DFT results

- SnGe$_{2}$N$_{4}$ (Pm), -0.75% uniaxial strain along [100]: DFT-PBE (remark: doubtful) m$_{h}$* (harmonic average over directions) 2.079 m_e
- FeBS3 (R-3c): BLYP calculated energy gap 0.00 eV
- VO$_{2}$(B), +1.6% biaxial strain in the (001) plane, other dimensions held: DFT-PBE near-Fermi-level density of states (DOS, window half-width ≈ 0.4 eV) 0.429 states/eV per atom, spin polarization near E$_{F}$ 95.20 %, max. atomic spin moment m$_{s}$ 0.897 Bohr magnetons, direction-averaged in-plane stress σ$_{ip}$ (positive for tension) 6.518 GPa
- TiTaRu$_{2}$ (P4/mmm), +1% uniaxial strain along [001]: PET-OMat-S (machine-learned potential) strain-induced change in total energy 0.630 meV per atom, stress along the uniaxial loading direction (positive for tension) 1.423 GPa